{"compound": "hydrolytic cleavage of the Si-C linkage of Si(OH)3-CF3 by H3O⁺(aq) (cluster model, low-k film as deposited or plasma-treated)", "system": "3 additional explicit waters, etchant concentration 1 mol/L, associative mechanism, alternative to the lowest-energy path located", "method": "LC-ωPBE-D3(BJ)/SMD//B3LYP-D4", "remark": "this method missed its lab check; probably too high, as the hydronium must stay beside the bond", "Gibbs energy barrier at 25 °C (largest rise from the reactants or any minimum reached first) [kJ/mol]": 170.2}
{"compound": "the aqueous cleavage of the Si-N bond of Si(CH3)(OH)2-NHSiH3 (a cluster model of SiCN) by two HF", "system": "3 further explicit waters, etchant at 1 mol/L, its parts already together, associative path", "method": "ωB97M-V/C-PCM//B3LYP-D4", "remark": "this method missed its lab check; ωB97M-V's Si-N barriers are far below those from measured etch rates", "Gibbs energy barrier at 25 °C (largest rise from the reactants or any minimum reached first) [kJ/mol]": 41.4, "log10 of the Eyring rate per bond in s⁻¹ (25 °C, 1 mol/L of preassociated etchant)": 5.5}